Relaxed structures from a DFT study of Ga on P's site at the B core of the 30° Shockley partial in BP (F-43m)

They can include metastable forms and reference structures, such as a clean host or a free molecule. Learned potentials proposed many of the starting structures, and made any amorphous part.

The defect in the dipole's cell (B288GaP287, charge -2), relaxed in r2SCAN:
576
Lattice="17.1489 -15.7539 0.7958 16.2748 15.7539 -0.6512 0 0 12.8304" pbc="T T T"
B 10.007 5.542 -0.209
P 10.007 7.528 -0.243
B 11.877 8.188 -0.153
B 22.994 8.189 -0.197
P 13.77 4.908 -0.102
P 19.335 4.909 -0.084
B 15.624 5.56 -0.082
B 21.172 5.573 -0.126
P 15.607 7.525 -0.094
P 21.155 7.525 -0.135
B 17.461 8.176 -0.09
P 17.466 10.139 -0.068
P 11.889 10.168 -0.14
B 13.769 10.805 -0.073
B 19.317 10.79 -0.086
P 17.544 2.287 -0.015
B 13.817 2.943 -0.049
B 19.378 2.948 -0.041
P 13.831 12.773 -0.005
P 19.343 12.753 -0.035
B 15.699 13.427 0.019
P 10.334 -0.368 0.144
P 15.792 -0.334 0.084
B 12.127 0.313 0.073
B 17.621 0.323 0.064
B 10.367 -2.345 0.241
B 21.453 -2.289 0.206
P 23.423 -5.544 0.355
B 8.578 -5.027 0.378
B 25.291 -4.858 0.436
P 8.58 -3.116 0.373
P 25.272 -2.846 0.387
P 6.72 -5.63 0.468
B 4.907 -2.349 0.573
B 27.209 -2.254 0.718
P 4.957 -0.353 0.705
B 3.176 0.332 0.787
P 32.966 -0.337 0.927
B 31.151 0.335 0.969
P 3.362 2.31 0.957
B 5.263 2.953 1.031
P 27.368 -0.283 1.083
P 5.305 4.924 1.1
B 27.599 3.025 1.228
P 27.618 4.964 1.257
B 7.188 5.553 1.255
B 9.071 8.213 1.322
P 9.144 2.239 1.43
P 25.767 2.394 1.409
P 10.963 4.896 1.425
B 23.934 5.609 1.373
P 23.923 7.547 1.38
B 11.004 2.926 1.49
B 22.139 2.975 1.505
P 16.559 4.905 1.531
P 22.103 4.929 1.467
B 12.825 5.56 1.483
B 18.405 5.561 1.52
P 12.812 7.533 1.466
P 18.386 7.52 1.509
B 14.677 8.18 1.507
B 20.231 8.175 1.48
P 14.688 10.148 1.53
P 20.231 10.128 1.498
B 16.551 10.799 1.547
P 7.674 -0.542 1.6
B 20.407 0.331 1.637
P 14.763 2.286 1.58
P 20.317 2.296 1.563
B 16.606 2.943 1.577
P 16.597 12.766 1.607
B 18.452 13.424 1.598
B 16.823 -12.771 1.746
P 13.026 -0.345 1.71
P 18.575 -0.33 1.671
P 24.075 -0.278 1.66
B 9.384 0.29 1.714
B 14.855 0.322 1.679
P 14.967 -13.434 1.753
P 16.867 -10.807 1.805
B 18.727 -10.153 1.823
P 18.746 -8.185 1.847
B 15.034 -7.53 1.842
P 15.021 -5.571 1.832
B 16.865 -4.914 1.821
P 11.288 -2.981 1.847
P 16.818 -2.95 1.777
B 13.111 -2.308 1.786
B 18.657 -2.295 1.773
B 13.185 -10.14 1.853
P 13.19 -8.186 1.871
B 20.608 -7.534 1.887
P 20.604 -5.561 1.869
B 11.319 -4.939 1.885
B 22.465 -4.901 1.927
P 22.433 -2.926 1.857
B 24.298 -2.241 1.926
P 24.354 -8.208 2.028
B 9.497 -7.564 1.968
P 9.491 -5.622 1.974
B 7.65 -2.438 1.964
B 25.763 0.535 1.985
P 26.229 -5.544 2.088
B 5.799 -4.982 2.095
P 5.812 -3.038 2.127
B 28.115 -4.92 2.252
P 28.149 -2.945 2.315
B 6.028 0.295 2.279
B 30.057 -2.316 2.395
P 2.267 -0.342 2.374
B 0.45 0.331 2.419
P 30.243 -0.335 2.559
B 28.463 0.336 2.633
P 6.214 2.26 2.627
P 28.511 2.331 2.776
B 8.131 2.868 2.94
P 8.132 4.871 2.903
B 26.698 5.617 2.882
B 24.839 3.114 2.977
P 24.839 5.014 2.972
B 10.006 5.548 2.992
P 10.003 7.541 2.962
B 23.001 8.182 3.011
P 11.962 2.271 3.14
P 23.055 2.334 3.11
P 13.768 4.906 3.106
P 19.339 4.909 3.123
B 15.623 5.559 3.126
B 21.176 5.576 3.081
P 15.607 7.524 3.114
P 21.157 7.527 3.072
B 11.876 8.191 3.055
B 17.462 8.177 3.117
P 17.47 10.14 3.139
P 11.886 10.171 3.077
B 13.764 10.807 3.136
B 19.324 10.793 3.12
B 23.094 0.353 3.213
P 17.549 2.288 3.191
B 13.813 2.939 3.16
B 19.383 2.948 3.165
P 13.807 12.776 3.202
P 19.363 12.758 3.17
B 15.683 13.429 3.225
P 17.725 -13.438 3.339
P 15.806 -0.333 3.287
P 21.305 -0.318 3.277
B 12.069 0.31 3.302
B 17.638 0.325 3.267
B 14.072 -12.762 3.385
B 19.599 -12.775 3.364
P 14.1 -10.802 3.437
P 19.65 -10.809 3.428
B 15.949 -10.148 3.42
P 15.961 -8.185 3.442
B 17.813 -7.531 3.446
P 17.803 -5.567 3.434
B 14.089 -4.92 3.436
P 14.047 -2.959 3.393
P 19.611 -2.948 3.399
B 15.877 -2.298 3.367
B 21.46 -2.283 3.419
P 10.234 -0.375 3.374
B 21.524 -10.164 3.488
P 10.426 -8.201 3.547
P 21.546 -8.188 3.508
B 12.265 -7.537 3.487
P 12.253 -5.584 3.478
B 19.655 -4.913 3.454
B 10.352 -2.331 3.453
B 23.418 -7.536 3.599
P 23.422 -5.546 3.567
B 8.554 -4.962 3.591
P 8.541 -3.002 3.589
P 25.302 -2.871 3.603
P 6.718 -5.624 3.677
B 25.298 -4.87 3.654
B 4.942 -2.351 3.778
B 27.235 -2.269 3.921
P 5.078 -0.372 3.886
B 25.797 0.53 3.872
B 3.248 0.322 3.966
P 27.476 -0.3 4.188
P 32.942 -0.337 4.156
B 31.121 0.333 4.205
P 3.376 2.304 4.157
B 5.27 2.944 4.228
P 5.309 4.92 4.304
B 27.613 3.028 4.407
P 25.791 2.388 4.476
P 27.623 4.966 4.456
B 7.19 5.551 4.46
B 9.07 8.214 4.534
P 9.118 2.23 4.645
P 10.958 4.89 4.63
B 23.932 5.611 4.606
P 23.923 7.549 4.604
B 10.991 2.917 4.696
B 22.135 2.976 4.718
P 16.56 4.905 4.738
P 22.101 4.93 4.679
B 12.822 5.557 4.689
B 18.405 5.56 4.727
P 12.811 7.531 4.673
P 18.385 7.519 4.717
B 14.677 8.179 4.712
B 20.23 8.173 4.688
P 14.688 10.147 4.736
P 20.228 10.126 4.708
P 24.177 -0.271 4.761
P 14.766 2.286 4.785
P 20.313 2.297 4.778
B 16.607 2.943 4.783
B 16.553 10.798 4.752
P 16.6 12.765 4.805
B 18.458 13.423 4.795
P 13.043 -0.344 4.9
P 18.564 -0.33 4.894
B 14.865 0.322 4.874
B 20.388 0.331 4.869
P 14.959 -13.435 4.969
B 16.818 -12.771 4.959
P 16.865 -10.807 5.015
B 18.726 -10.152 5.032
P 15.021 -5.57 5.04
B 16.864 -4.914 5.03
P 11.292 -2.981 5.048
P 16.817 -2.951 4.981
B 13.114 -2.307 4.99
B 18.655 -2.296 4.979
B 9.275 0.279 4.982
B 13.187 -10.138 5.058
P 13.191 -8.185 5.078
P 18.746 -8.184 5.055
B 15.034 -7.53 5.051
B 20.609 -7.531 5.096
P 20.607 -5.558 5.078
B 11.321 -4.94 5.087
B 22.47 -4.895 5.136
P 22.442 -2.917 5.066
B 24.319 -2.231 5.105
P 24.354 -8.208 5.238
B 9.497 -7.564 5.164
P 9.492 -5.624 5.162
P 26.225 -5.542 5.317
B 5.794 -4.986 5.308
B 7.624 -2.431 5.262
P 5.799 -3.045 5.354
B 28.108 -4.915 5.47
P 28.138 -2.937 5.549
B 30.04 -2.311 5.613
P 2.295 -0.344 5.558
B 0.478 0.331 5.608
B 5.913 0.313 5.551
P 7.614 -0.538 5.662
P 30.155 -0.326 5.796
P 6.189 2.271 5.849
B 28.308 0.356 5.879
P 28.465 2.334 5.991
P 8.128 4.873 6.113
B 26.703 5.607 6.088
B 8.12 2.876 6.151
B 24.899 2.963 6.177
P 24.871 4.933 6.174
B 10.008 5.541 6.194
P 10.007 7.525 6.165
B 22.994 8.189 6.219
P 11.97 2.276 6.343
P 23.076 2.321 6.305
P 13.769 4.908 6.313
P 19.335 4.909 6.332
B 15.624 5.561 6.333
B 21.172 5.572 6.289
P 15.606 7.525 6.321
P 21.155 7.525 6.28
B 11.876 8.189 6.26
B 17.461 8.176 6.325
P 17.466 10.139 6.347
P 11.885 10.17 6.289
B 13.767 10.806 6.34
B 19.317 10.79 6.329
B 23.22 0.378 6.393
P 17.544 2.287 6.4
B 13.818 2.943 6.366
B 19.378 2.949 6.375
P 13.825 12.774 6.4
P 19.343 12.753 6.38
B 15.697 13.427 6.421
P 17.734 -13.438 6.542
P 15.792 -0.334 6.499
P 21.375 -0.318 6.464
B 12.127 0.313 6.488
B 17.621 0.323 6.479
B 14.049 -12.769 6.596
B 19.605 -12.778 6.566
P 14.092 -10.806 6.646
P 19.653 -10.811 6.633
B 15.945 -10.151 6.628
P 15.96 -8.187 6.65
P 17.805 -5.566 6.642
B 14.086 -4.92 6.644
P 14.046 -2.959 6.601
P 19.61 -2.943 6.598
B 15.879 -2.298 6.576
B 21.451 -2.286 6.622
P 10.334 -0.368 6.559
B 21.526 -10.167 6.694
P 21.547 -8.189 6.715
B 12.263 -7.538 6.695
B 17.812 -7.532 6.654
P 12.249 -5.583 6.686
B 19.658 -4.911 6.663
B 10.366 -2.344 6.657
P 10.421 -8.2 6.754
B 23.417 -7.535 6.808
P 23.422 -5.543 6.781
B 8.578 -5.027 6.793
P 8.58 -3.115 6.789
P 25.27 -2.844 6.827
P 6.72 -5.63 6.884
B 25.289 -4.857 6.878
B 4.907 -2.349 6.988
P 4.957 -0.354 7.12
B 27.203 -2.256 7.161
B 3.175 0.331 7.202
P 32.965 -0.338 7.34
B 31.15 0.334 7.386
P 3.362 2.309 7.372
B 5.262 2.951 7.446
P 27.362 -0.287 7.514
P 5.304 4.922 7.516
B 27.596 3.025 7.644
P 27.617 4.963 7.672
B 7.187 5.553 7.669
B 9.081 8.201 7.722
P 9.144 2.24 7.845
P 25.765 2.388 7.827
P 10.962 4.899 7.838
B 23.934 5.607 7.789
P 23.923 7.546 7.795
B 11.002 2.928 7.903
B 22.143 2.967 7.92
P 16.559 4.905 7.946
P 22.105 4.924 7.881
B 12.825 5.561 7.897
B 18.405 5.56 7.936
P 12.811 7.533 7.881
P 18.385 7.52 7.925
B 14.676 8.182 7.921
B 20.231 8.174 7.896
P 14.686 10.15 7.945
P 20.231 10.128 7.913
P 7.673 -0.542 8.015
P 14.763 2.286 7.995
P 20.318 2.295 7.979
B 16.606 2.943 7.992
B 16.55 10.8 7.961
P 16.592 12.766 8.018
B 18.448 13.423 8.011
P 13.026 -0.344 8.126
P 18.578 -0.33 8.086
P 24.06 -0.275 8.06
B 9.383 0.291 8.129
B 14.856 0.323 8.095
B 20.407 0.332 8.056
P 14.965 -13.435 8.169
B 16.821 -12.772 8.161
P 16.866 -10.807 8.22
B 18.727 -10.154 8.238
P 15.022 -5.57 8.247
B 16.867 -4.914 8.237
P 16.825 -2.95 8.19
B 13.112 -2.307 8.203
B 18.668 -2.295 8.187
B 13.184 -10.14 8.268
P 13.19 -8.186 8.286
P 18.747 -8.185 8.262
B 15.035 -7.53 8.258
B 20.608 -7.534 8.304
P 20.612 -5.558 8.288
B 11.319 -4.939 8.301
P 11.289 -2.98 8.262
P 22.431 -2.911 8.256
B 24.223 -2.188 8.265
P 24.354 -8.209 8.446
B 9.497 -7.564 8.383
P 9.491 -5.623 8.389
B 22.472 -4.893 8.35
B 7.649 -2.438 8.38
B 25.752 0.529 8.404
P 26.222 -5.565 8.532
B 5.799 -4.982 8.51
P 5.811 -3.038 8.543
B 28.107 -4.915 8.678
B 6.027 0.295 8.694
P 28.158 -2.935 8.765
B 30.066 -2.321 8.797
P 2.265 -0.343 8.789
B 0.448 0.329 8.834
P 30.241 -0.338 8.973
P 6.213 2.26 9.042
B 28.467 0.348 9.053
P 28.511 2.333 9.191
P 8.132 4.872 9.319
B 26.698 5.616 9.297
B 8.13 2.869 9.355
B 24.839 3.111 9.395
P 24.84 5.011 9.388
B 10.007 5.549 9.407
P 10.004 7.539 9.377
B 23.001 8.181 9.426
P 23.058 2.326 9.529
P 13.767 4.907 9.521
P 19.339 4.907 9.538
B 15.623 5.56 9.541
B 21.178 5.57 9.496
P 15.606 7.525 9.529
P 21.157 7.524 9.487
B 11.876 8.191 9.47
B 17.461 8.177 9.532
P 11.886 10.171 9.492
B 19.323 10.793 9.535
B 23.099 0.349 9.633
P 11.961 2.275 9.555
P 17.55 2.288 9.607
B 13.812 2.941 9.576
B 19.385 2.947 9.581
P 17.469 10.141 9.553
B 13.765 10.808 9.552
P 13.809 12.777 9.617
P 19.358 12.758 9.585
B 15.683 13.427 9.64
P 15.809 -0.333 9.703
P 21.31 -0.319 9.694
B 12.068 0.313 9.718
B 17.64 0.324 9.683
P 17.723 -13.44 9.754
B 14.071 -12.76 9.8
B 19.595 -12.779 9.778
P 19.647 -10.815 9.843
B 15.949 -10.147 9.835
P 17.807 -5.565 9.85
P 14.051 -2.959 9.807
P 19.624 -2.946 9.817
B 15.884 -2.297 9.782
B 21.472 -2.28 9.836
P 10.233 -0.374 9.789
P 14.101 -10.801 9.852
B 21.516 -10.172 9.903
P 15.962 -8.184 9.857
P 21.541 -8.2 9.922
B 12.265 -7.537 9.902
B 17.814 -7.53 9.862
P 12.254 -5.584 9.893
B 14.09 -4.919 9.851
B 19.659 -4.911 9.871
B 10.352 -2.33 9.868
P 10.426 -8.202 9.962
B 23.398 -7.546 10.013
P 23.44 -5.564 9.986
B 8.554 -4.963 10.006
P 8.54 -3.002 10.004
Ga 25.318 -2.871 9.992
P 6.717 -5.625 10.092
B 25.293 -4.983 10.079
B 4.939 -2.351 10.193
P 5.076 -0.372 10.301
B 25.801 0.518 10.293
B 27.334 -2.235 10.369
B 3.247 0.322 10.381
P 27.493 -0.297 10.607
P 32.941 -0.338 10.571
B 31.122 0.331 10.619
P 3.374 2.303 10.571
B 5.269 2.943 10.643
P 5.308 4.918 10.718
B 27.611 3.029 10.823
P 25.79 2.378 10.892
P 27.622 4.965 10.872
B 7.189 5.551 10.876
P 10.956 4.894 11.048
B 23.933 5.609 11.022
P 23.923 7.548 11.019
B 9.078 8.204 10.963
P 9.118 2.231 11.061
B 10.99 2.92 11.113
B 22.138 2.97 11.136
P 22.103 4.926 11.096
B 12.822 5.558 11.106
B 18.405 5.56 11.142
P 12.811 7.53 11.088
P 18.385 7.519 11.131
B 14.677 8.179 11.129
B 20.23 8.172 11.103
P 20.228 10.125 11.123
P 24.179 -0.294 11.187
P 14.766 2.287 11.2
P 20.315 2.295 11.195
B 16.608 2.943 11.198
P 16.56 4.906 11.153
P 14.689 10.147 11.151
B 16.553 10.798 11.168
P 16.597 12.765 11.223
B 18.455 13.423 11.213
P 13.043 -0.343 11.315
P 18.568 -0.33 11.31
B 14.866 0.323 11.289
B 20.391 0.331 11.285
P 14.959 -13.436 11.383
B 16.817 -12.771 11.374
P 16.865 -10.807 11.43
B 18.725 -10.152 11.447
B 16.866 -4.914 11.445
P 16.823 -2.951 11.399
B 13.116 -2.307 11.404
B 18.664 -2.295 11.397
B 9.275 0.28 11.398
B 13.187 -10.137 11.473
P 13.192 -8.185 11.493
P 18.747 -8.183 11.47
B 15.035 -7.529 11.466
B 20.609 -7.531 11.51
P 15.022 -5.57 11.455
P 20.615 -5.555 11.492
B 11.322 -4.94 11.502
B 22.478 -4.891 11.546
P 11.293 -2.981 11.462
P 22.463 -2.907 11.494
P 24.354 -8.211 11.65
B 9.498 -7.565 11.58
P 9.492 -5.625 11.577
B 24.26 -2.198 11.61
P 26.221 -5.563 11.706
B 5.794 -4.987 11.723
B 7.623 -2.431 11.676
P 5.798 -3.045 11.768
B 28.105 -4.912 11.879
P 28.169 -2.927 11.95
B 30.058 -2.318 12.047
P 2.295 -0.344 11.975
B 0.477 0.33 12.023
B 5.913 0.313 11.967
P 7.614 -0.538 12.077
P 30.158 -0.328 12.213
B 28.319 0.372 12.284
P 6.188 2.272 12.264
P 28.471 2.341 12.405
P 8.128 4.873 12.529
B 26.703 5.607 12.503
B 8.12 2.876 12.568
B 24.899 2.963 12.591
P 24.871 4.933 12.59
P 23.077 2.32 12.733
B 23.229 0.372 12.805
P 11.97 2.276 12.759
P 21.38 -0.322 12.88
P 17.734 -13.439 12.957
B 14.052 -12.765 13.011
B 19.605 -12.778 12.981
P 19.653 -10.811 13.047
B 15.946 -10.149 13.043
P 14.046 -2.959 13.016
P 19.611 -2.943 13.027
B 15.879 -2.298 12.99
P 14.094 -10.803 13.061
B 21.526 -10.168 13.108
P 15.961 -8.186 13.065
P 21.548 -8.189 13.128
B 12.263 -7.538 13.11
B 17.813 -7.531 13.069
P 12.249 -5.583 13.101
P 17.806 -5.566 13.057
B 14.086 -4.92 13.059
B 19.658 -4.91 13.076
P 10.421 -8.2 13.17
B 23.418 -7.536 13.221
